Computed values

We ran PBEsol on r2SCAN+rVV10 geometries on a free-standing (211) film of 3 cation layers cut from antipolar orthorhombic (Pbca) HfO2 (indexed on a 10.0 × 5.2 × 5.0 Å cell, bare) (remark: not checked against measurements) and found that its surface energy (mean of both faces) is 1.30 J/m2, its energy relative to the bulk monoclinic (P21/c) phase is 648.4 meV per cation, its energy of the crystal that it was cut from relative to the bulk monoclinic (P21/c) phase is 42.3 meV per cation and its magnitude of the difference between its faces' vacuum levels is 0.00 eV.